{"compound": "L12 LaPb3", "space_group": "Pm-3m", "method": "DFT-LDA", "remark": "doubtful", "mean Fermi velocity [10⁵ m/s]": 4.891}
{"compound": "BeCd2S2Se", "space_group": "P3m1, trigonal", "method": "DFT (PBEsol)", "hole mass (harmonic mean over directions) [m_e]": 0.300}
{"compound": "AlB2P3", "space_group": "Cmcm, orthorhombic", "method": "rev-vdW-DF2", "lattice constant a [Å]": 3.384, "lattice constant b [Å]": 18.33, "lattice constant c [Å]": 6.919, "density [g/cm³]": 2.191, "mean distance to the nearest neighbour [Å]": 1.919}
{"compound": "GeSi2O6", "space_group": "C2", "method": "rigid-ion Morse (force field)", "volume [Å³ per atom]": 14}
{"compound": "AuSb2GaTe5", "space_group": "P-3m1, trigonal", "system": "P-3m1 order with 33% unlike pairs", "method": "PET-OMat-S (machine-learned potential)", "remark": "doubtful: it includes the strain energy of another functional's geometry", "energy relative to the P3m1 order [meV/atom]": -0.392}
{"compound": "La2MnAlO6", "space_group": "P4/mmm, tetragonal", "system": "at 12 GPa", "method": "DFT (PBE)", "remark": "doubtful: the average over energy may be far from the value at the Fermi level itself, and can even change the other way", "density of states within about 0.2 eV of the Fermi level [states/eV per atom]": 0.209, "spin polarisation near the Fermi level [%]": -47.50}
{"compound": "NaGa4", "space_group": "I4/mmm, tetragonal", "method": "DFT (PBE)", "density of states within about 0.2 eV of the Fermi level [states/eV per atom]": 0.239}
{"compound": "CsTlBrF2", "space_group": "Imm2, orthorhombic", "method": "DFT (PBE)", "volume [Å³ per atom]": 29}